Calculated properties

reaction of the F⁻ anion with GaCl₂(H₂O)–NHGa(OH)₂(H₂O) (model compound for GaN) that cleaves the Ga–N linkage in water, 1 M etchant, 3 more waters treated explicitly, bond from the metal to the incoming group forms first
functional: ωB97M-V/SMD//B3LYP-D4
remark: this method missed its lab check; the metal has fewer neighbors than in many solids, so may react far more easily than its film; the metal may hold too few waters; ωB97M-V's barriers on metals are below measured ones; forms with a further bridge, which can be much lower, were left out
Gibbs energy barrier at 25 °C (largest rise from the reactants or any minimum reached first): 54.7 kJ/mol
log10 of the Eyring rate per bond in s⁻¹ (25 °C, 1 mol/L of etchant): 3.2

cleavage of the Si–Si bond in the Si cluster model SiF₃-SiH₂OH by aqueous F⁻, 3 extra explicit H2O, [etchant] = 1 M, associative pathway
functional: DLPNO-CCSD(T)/CBS//B3LYP-D4 plus ωB97M-V/SMD solvation
remark: this method missed its lab check
Gibbs energy barrier at 25 °C (largest rise from the reactants or any minimum reached first): 91.1 kJ/mol
log10 of the Eyring rate per bond in s⁻¹ (25 °C, 1 mol/L of etchant): -3.2

F⁻-induced Ge-Ge bond breaking in Ge(GeH₃)(OH)₂-GeH₃ (a germanium cluster model) in water, +1 explicit H2O, [etchant] = 1 M, associative route
functional: r2SCAN-D4/SMD//B3LYP-D4
remark: this method missed its lab check; with so few waters the barrier may be far off; ωB97M-V's barriers for Ge and SiGe are far above those from measured etch rates
Gibbs energy barrier at 25 °C (largest rise from the reactants or any minimum reached first): 71.3 kJ/mol
log10 of the Eyring rate per bond in s⁻¹ (25 °C, 1 mol/L of etchant): 0.3

the aqueous cleavage of the Si-O bond of Si(CH3)2(OH)-OSi(OH)3 (a cluster model of a low-k organosilicate) by water (helped by NH3), 3 further explicit waters, etchant at 1 mol/L, associative path
functional: ωB97M-V/C-PCM//B3LYP-D4
remark: this method missed its lab check
Gibbs energy barrier at 25 °C (largest rise from the reactants or any minimum reached first): 92.7 kJ/mol
log10 of the Eyring rate per bond in s⁻¹ (25 °C, 1 mol/L of etchant): -3.5

the aqueous cleavage of the Ge-Si bond of GeH2(SiH3)-SiH3 (a cluster model of SiGe) by water, 4 further explicit waters, in pure water, an alternative to the lowest path found, direct path with no adduct
functional: PBE0-D3(BJ)/SMD//B3LYP-D4
remark: this method missed its lab check; rough, as a constrained structure stands in for a saddle; ωB97M-V's barriers for Ge and SiGe are far above those from measured etch rates
Gibbs energy barrier at 25 °C (largest rise from the reactants or any minimum reached first): 198.5 kJ/mol

aqueous oxidation of the Si-Sb bond of Si(OH)3-SbH2 (a cluster model of antimony-doped silicon) by H2O2, 3 additional explicit water molecules, 1 M etchant, stepwise oxidation, alternative to the lowest pathway found
functional: r2SCAN-D4/SMD//B3LYP-D4
remark: this method missed its lab check; rough, as a constrained structure stands in for a saddle
Gibbs energy barrier at 25 °C (largest rise from the reactants or any minimum reached first): 59.3 kJ/mol

H₃PO₄-mediated In–O bond scission in [In(OH)₃–OSi(OH)₃]⁻ (In silicate cluster model) in water, 3 addl. explicit H2O, 1 M etchant, alt. path (not lowest found), ligand association at the metal first
functional: r2SCAN-D4/SMD//B3LYP-D4
remark: this method missed its lab check; a structure keeps a stray imaginary mode; the metal has fewer neighbors than in many solids, so may react far more easily than its film; the metal may hold too few waters; ωB97M-V's barriers on metals are below measured ones; forms with a further bridge, which can be much lower, were left out
Gibbs energy barrier at 25 °C (largest rise from the reactants or any minimum reached first): 39.7 kJ/mol

aqueous-phase scission of the silicon–oxygen bond in Si(OH)₂F-OSi(OH)₃ (a molecular model for SiO₂) by HF, 6 extra explicit H2O, [etchant] = 1 M, associative pathway
functional: PBE0-D3(BJ)/SMD//B3LYP-D4
remark: this method missed its lab check
Gibbs energy barrier at 25 °C (largest rise from the reactants or any minimum reached first): 35.2 kJ/mol
log10 of the Eyring rate per bond in s⁻¹ (25 °C, 1 mol/L of etchant): 6.6

cleavage of the Sn–O bond by H₂O₂ (O–O bond retained) in water for the Sn(OH)-OSnOH cluster model of SnO, 1 M etchant, 3 more waters treated explicitly, bond from the metal to the incoming group forms first
functional: ωB97M-V/SMD//B3LYP-D4
remark: this method missed its lab check; the metal has fewer neighbors than in many solids, so may react far more easily than its film; the metal may hold too few waters; ωB97M-V's barriers on metals are below measured ones; forms with a further bridge, which can be much lower, were left out
Gibbs energy barrier at 25 °C (largest rise from the reactants or any minimum reached first): 38.1 kJ/mol
log10 of the Eyring rate per bond in s⁻¹ (25 °C, 1 mol/L of etchant): 6.1

the aqueous oxidation of the Ga-P bond of Ga(OH)2(H2O)-PH2 (a cluster model of GaP) by Br2, 3 further explicit waters, etchant at 1 mol/L, multistep oxidation
functional: PBE0-D3(BJ)/SMD//B3LYP-D4
remark: this method missed its lab check; rough, as its top isn't a saddle; the metal has fewer neighbors than in many solids, so may react far more easily than its film; the metal may hold too few waters; ωB97M-V's barriers on metals are below measured ones
Gibbs energy barrier at 25 °C (largest rise from the reactants or any minimum reached first): 7.6 kJ/mol
log10 of the Eyring rate per bond in s⁻¹ (25 °C, 1 mol/L of etchant): 11.5

aqueous-phase scission of the zirconium–oxygen bond in Zr(OH)₃-OZr(OH)₃ (a molecular model for ZrO₂) by H₃PO₄, 1 M etchant, 6 more waters treated explicitly, bond from the metal to the incoming group forms first
functional: r2SCAN-D4/SMD//B3LYP-D4
remark: this method missed its lab check; the metal has fewer neighbors than in many solids, so may react far more easily than its film; the metal may hold too few waters; ωB97M-V's barriers on metals are below measured ones; forms with a further bridge, which can be much lower, were left out
Gibbs energy barrier at 25 °C (largest rise from the reactants or any minimum reached first, even off the path): 57.9 kJ/mol
log10 of the Eyring rate per bond in s⁻¹ (25 °C, 1 mol/L of etchant): 2.6

the aqueous oxidation of the Ge-H bond of GeH3-H by H2O2 with HF, 3 further explicit waters, etchant at 1 mol/L, its parts already together, one-step oxidation
functional: DLPNO-CCSD(T)/CBS//B3LYP-D4 plus ωB97M-V/SMD solvation
remark: this method missed its lab check; B3LYP-D4 and ωB97M-V disagree, so the saddle may be misplaced; ωB97M-V's barriers for Ge and SiGe are far above those from measured etch rates
Gibbs energy barrier at 25 °C (largest rise from the reactants or any minimum reached first): 135.6 kJ/mol
log10 of the Eyring rate per bond in s⁻¹ (25 °C, 1 mol/L of preassociated etchant): -11.0

hydrolytic cleavage of the silicon–nitrogen bond of the SiCN model compound SiF₃-NHSi(CH₃)₃ by H₃O⁺ in aqueous acid, 3 extra explicit H2O, [etchant] = 1 M, associative pathway
functional: ωB97M-V/SMD//B3LYP-D4
remark: this method missed its lab check; probably too high, as the hydronium must stay beside the bond; ωB97M-V's Si-N barriers are far below those from measured etch rates
Gibbs energy barrier at 25 °C (largest rise from the reactants or any minimum reached first, even off the path): 54.8 kJ/mol
log10 of the Eyring rate per bond in s⁻¹ (25 °C, 1 mol/L of etchant): 3.2

HF₂⁻-induced splitting of TaO(OH)₂-OTaO(OH)₂ (Ta₂O₅ model cluster) at its Ta–O bond under aqueous conditions, 1 M etchant, 4 more waters treated explicitly, bond from the metal to the incoming group forms first
functional: r2SCAN-D4/SMD//B3LYP-D4
remark: this method missed its lab check; the metal has fewer neighbors than in many solids, so may react far more easily than its film; the metal may hold too few waters; ωB97M-V's barriers on metals are below measured ones; forms with a further bridge, which can be much lower, were left out
Gibbs energy barrier at 25 °C (largest rise from the reactants or any minimum reached first): 53.5 kJ/mol
log10 of the Eyring rate per bond in s⁻¹ (25 °C, 1 mol/L of etchant): 3.4

the aqueous cleavage of the Si-Si bond of SiH(SiH3)(OH)-SiH3 (a cluster model of silicon) by F⁻ with NH4⁺, 3 further explicit waters, etchant at 1 mol/L, its parts already together, associative path
functional: DLPNO-CCSD(T)/CBS//B3LYP-D4 plus ωB97M-V/SMD solvation
remark: this method missed its lab check
Gibbs energy barrier at 25 °C (largest rise from the reactants or any minimum reached first): 70.2 kJ/mol
log10 of the Eyring rate per bond in s⁻¹ (25 °C, 1 mol/L of preassociated etchant): 0.5

aqueous cleavage of the Si-Si bond of SiH(OSiH3)(SiH3)-SiH3 (a cluster model of silicon's native oxide) by OH⁻ with N(CH3)4⁺, 1 M pre-complexed etchant, +3 explicit H2O, associative route
functional: PBE0-D3(BJ)/SMD//B3LYP-D4
remark: this method missed its lab check; rough, as its top isn't a saddle
Gibbs energy barrier at 25 °C (largest rise from the reactants or any minimum reached first): 27.5 kJ/mol
log10 of the Eyring rate per bond in s⁻¹ (25 °C, 1 mol/L of preassociated etchant): 8.0

the aqueous cleavage of the Si-N bond of Si(OH)3-NH2 (a cluster model of silicon nitride) by water (helped by HF), 3 further explicit waters, etchant at 1 mol/L, an alternative to the lowest path found, associative path
functional: PBE0-D3(BJ)/SMD//B3LYP-D4
remark: this method missed its lab check; ωB97M-V's Si-N barriers are far below those from measured etch rates
Gibbs energy barrier at 25 °C (largest rise from the reactants or any minimum reached first): 21.3 kJ/mol

Ge-H bond cleavage in Ge(GeH₃)(SiH₃)₂-H (SiGe cluster model) by aqueous HF, 3 additional explicit water molecules, 1 M etchant, direct pathway without adduct formation
functional: PBE0-D3(BJ)/SMD//B3LYP-D4
remark: this method missed its lab check; ωB97M-V's barriers for Ge and SiGe are far above those from measured etch rates
Gibbs energy barrier at 25 °C (largest rise from the reactants or any minimum reached first): 146.2 kJ/mol
log10 of the Eyring rate per bond in s⁻¹ (25 °C, 1 mol/L of etchant): -12.8

scission of the Si-N bond of Si(OH)₃-NHSiH₃ (a Si3N4 model cluster) by OH⁻ in aqueous solution, +1 explicit H2O, [etchant] = 1 M, associative route
functional: PBE0-D3(BJ)/SMD//B3LYP-D4
remark: this method missed its lab check; with so few waters the barrier may be far off; ωB97M-V's Si-N barriers are far below those from measured etch rates
Gibbs energy barrier at 25 °C (largest rise from the reactants or any minimum reached first): 54.6 kJ/mol
log10 of the Eyring rate per bond in s⁻¹ (25 °C, 1 mol/L of etchant): 3.2

HF₂⁻-mediated aqueous cleavage, with NH₄⁺, of the Si-Si bond of SiF₂-Si on a cage edge, in a ten-atom silicon cluster model capped with H mimicking a (100) face, 1 M pre-complexed etchant, +3 explicit H2O, associative route
functional: ωB97M-V/C-PCM//B3LYP-D4
remark: this method missed its lab check
Gibbs energy barrier at 25 °C (largest rise from the reactants or any minimum reached first): 54.1 kJ/mol
log10 of the Eyring rate per bond in s⁻¹ (25 °C, 1 mol/L of preassociated etchant): 3.3

aqueous cleavage of the Si-O bond of SiF-O at a corner of the cube Si8O12, whose other corners bear H (a cluster model of SiO2) by water (helped by H3PO4), 3 extra explicit H2O, [etchant] = 1 M, associative pathway
functional: r2SCAN-D4/SMD//B3LYP-D4
remark: this method missed its lab check
Gibbs energy barrier at 25 °C (largest rise from the reactants or any minimum reached first): 63.9 kJ/mol
log10 of the Eyring rate per bond in s⁻¹ (25 °C, 1 mol/L of etchant): 1.6

HF₂⁻-induced splitting of HfF₃-OHf(OH)₃ (HfO₂ model cluster) at its Hf–O bond under aqueous conditions, 1 M etchant, 3 more waters treated explicitly, bond from the metal to the incoming group forms first
functional: LC-ωPBE-D3(BJ)/SMD//B3LYP-D4
remark: this method missed its lab check; the metal has fewer neighbors than in many solids, so may react far more easily than its film; the metal may hold too few waters; ωB97M-V's barriers on metals are below measured ones; forms with a further bridge, which can be much lower, were left out
Gibbs energy barrier at 25 °C (largest rise from the reactants or any minimum reached first): 60.1 kJ/mol
log10 of the Eyring rate per bond in s⁻¹ (25 °C, 1 mol/L of etchant): 2.3

hydrolytic cleavage of the silicon–nitrogen bond of the SiBN model compound SiF₃-NHBH₂ by H₃O⁺ in aqueous acid, 3 extra explicit H2O, [etchant] = 1 M, associative pathway
functional: ωB97M-V/SMD//B3LYP-D4
remark: this method missed its lab check; probably too high, as the hydronium must stay beside the bond; ωB97M-V's Si-N barriers are far below those from measured etch rates
Gibbs energy barrier at 25 °C (largest rise from the reactants or any minimum reached first): 88.4 kJ/mol
log10 of the Eyring rate per bond in s⁻¹ (25 °C, 1 mol/L of etchant): -2.7
log10 of the second-order Eyring rate constant per bond in L mol⁻¹ s⁻¹ (25 °C, dilute limit): -2.7

Hf–O rupture in Hf(OH)₃–OY(OH)₂(H₂O) by O–O-retaining H₂O₂ in aqueous medium (cluster model, doped or mixed HfO₂), 3 addl. explicit H2O, 1 M etchant, alt. path (not lowest found), ligand association at the metal first
functional: ωB97M-V/C-PCM//B3LYP-D4
remark: this method missed its lab check; the metal has fewer neighbors than in many solids, so may react far more easily than its film; the metal may hold too few waters; ωB97M-V's barriers on metals are below measured ones; forms with a further bridge, which can be much lower, were left out
Gibbs energy barrier at 25 °C (largest rise from the reactants or any minimum reached first): 81.1 kJ/mol

Hf–O cleavage reaction Hf(OSiH₃)₂(OH)–OSiH₃ + HF + H₃O⁺ in water (hafnium silicate cluster model), reactants plus 3 explicit H2O, preformed etchant complex conc. 1 M, incoming group attaches to the metal first
functional: ωB97M-V/SMD//B3LYP-D4
remark: this method missed its lab check; the metal has fewer neighbors than in many solids, so may react far more easily than its film; the metal may hold too few waters; ωB97M-V's barriers on metals are below measured ones; forms with a further bridge, which can be much lower, were left out
Gibbs energy barrier at 25 °C (largest rise from the reactants or any minimum reached first, even off the path): 29.0 kJ/mol
log10 of the Eyring rate per bond in s⁻¹ (25 °C, 1 mol/L of preassociated etchant): 7.7

the aqueous cleavage of the Ti-O bond of Ti(OH)F2-OTi(OH)3 (a cluster model of TiO2) by HF2⁻, 3 further explicit waters, etchant at 1 mol/L, a path on which the metal first binds the new group
functional: PBE0-D3(BJ)/SMD//B3LYP-D4
remark: this method missed its lab check; the metal has fewer neighbors than in many solids, so may react far more easily than its film; the metal may hold too few waters; ωB97M-V's barriers on metals are below measured ones; forms with a further bridge, which can be much lower, were left out
Gibbs energy barrier at 25 °C (largest rise from the reactants or any minimum reached first): 58.2 kJ/mol
log10 of the Eyring rate per bond in s⁻¹ (25 °C, 1 mol/L of etchant): 2.6

breaking of the silicon–silicon bond in SiF₃-SiF₃ (a molecular model of silicon) by the OH⁻ ion in water, 3 additional explicit water molecules, 1 M etchant, associative pathway, not the lowest path found
functional: ωB97M-V/C-PCM//B3LYP-D4
remark: this method missed its lab check
Gibbs energy barrier at 25 °C (largest rise from the reactants or any minimum reached first): 45.7 kJ/mol

the aqueous cleavage of the Si-O bond of Si(NH2)2(OH)-OSiH3 (a cluster model of silicon oxynitride) by H2F3⁻, 3 further explicit waters, etchant at 1 mol/L, associative path
functional: ωB97M-V/C-PCM//B3LYP-D4
remark: this method missed its lab check; probably overstates the barrier, as another protonated group would leave first
Gibbs energy barrier at 25 °C (largest rise from the reactants or any minimum reached first): 93.3 kJ/mol
log10 of the Eyring rate per bond in s⁻¹ (25 °C, 1 mol/L of etchant): -3.6

OH⁻-induced splitting of Si(GeH₃)(OH)₂-GeH₃ (SiGe model cluster) at its Si–Ge bond under aqueous conditions, 6 extra explicit H2O, [etchant] = 1 M, associative pathway
functional: ωB97M-V/C-PCM//B3LYP-D4
remark: this method missed its lab check; ωB97M-V's barriers for Ge and SiGe are far above those from measured etch rates
Gibbs energy barrier at 25 °C (largest rise from the reactants or any minimum reached first): 60.6 kJ/mol
log10 of the Eyring rate per bond in s⁻¹ (25 °C, 1 mol/L of etchant): 2.2

Sn(OH)₃-NHSn(OH)₃ + H₃PO₄ reaction in water (Sn–N cleavage, cluster model of an oxidized Sn nitride surface), 1 M etchant, 3 more waters treated explicitly, bond from the metal to the incoming group forms first
functional: r2SCAN-D4/SMD//B3LYP-D4
remark: this method missed its lab check; rough, as its top isn't a saddle; the metal has fewer neighbors than in many solids, so may react far more easily than its film; the metal may hold too few waters; ωB97M-V's barriers on metals are below measured ones; forms with a further bridge, which can be much lower, were left out
Gibbs energy barrier at 25 °C (largest rise from the reactants or any minimum reached first): 72.3 kJ/mol
log10 of the Eyring rate per bond in s⁻¹ (25 °C, 1 mol/L of etchant): 0.1

the aqueous cleavage of the Si-O bond of Si(OH)2-O in the ring Si(OH)2O(SiH2O)2 (a cluster model of strained SiO2) by two HF, 3 further explicit waters, etchant at 1 mol/L, its parts already together, an alternative to the lowest path found, associative path
functional: r2SCAN-D4/SMD//B3LYP-D4
remark: this method missed its lab check
Gibbs energy barrier at 25 °C (largest rise from the reactants or any minimum reached first): 50.2 kJ/mol

rupture of the Si–N bond of Si(NHSiH₃)(OH)₂-NHSiH₃ (a molecular model of silicon nitride) by the HF₂⁻ anion together with the NH₄⁺ cation in water, 3 additional explicit water molecules, 1 M preassociated etchant, alternative associative pathway, not the lowest path found
functional: PBE0-D3(BJ)/SMD//B3LYP-D4
remark: this method missed its lab check; ωB97M-V's Si-N barriers are far below those from measured etch rates
Gibbs energy barrier at 25 °C (largest rise from the reactants or any minimum reached first): 52.6 kJ/mol